DFT results

We ran r²SCAN+rVV10 on a (010)-oriented surface of BiAlO3 (bismuth aluminum oxide) in Pcca, #54 and found that its surface energy is 0.82 J/m2.
When the (11-20) surface of Tb5NiPb3 in P63/mcm (no spin) is calculated with r²SCAN, the surface energy is 1.04 J/m2.
We ran r²SCAN on a (001)-oriented surface of MgAl10O16 (magnesium aluminum oxide) in Cm, #8 (remark: may be polar) and found that its surface energy is 1.46 J/m2.
When the (001) surface of Er2ZnS4 in Pnma is calculated with r²SCAN+rVV10, the surface energy is 0.91 J/m2.
We ran r²SCAN on the Ca4As2Se (100) surface in I-42d, #122 (remark: may be polar) and found that its surface energy is 0.97 J/m2.
When the Cu15Hg8ReSi8Te24S8 (01-1) surface in P1, #1 is calculated with r²SCAN+rVV10, the surface energy is 0.47 J/m2.
We ran LDA on the (10-11) surface of Ir3Si2 in P-3m1 and found that its surface energy is 2.53 J/m2.
We ran r²SCAN on a (102)-oriented surface of platinum manganese (MnPt) in P4/mmm, #123 and found that its surface energy is 2.07 J/m2.